First-principles data

Compound  Symmetry  System  Functional  Remark  Result
tetragonal TaTiRu2 (110) surface  P4/mmm  film thickness 6.6 Å  DFT-PBEsol  doubtful: it includes the strain energy of another functional's geometry  surface energy 2.61 J/m2
Ag2O  -  (111) film, roughly 11 Å in thickness, outermost O sites occupied by S  HSE06+D3(BJ)  -  theoretical smallest direct gap 1.755 eV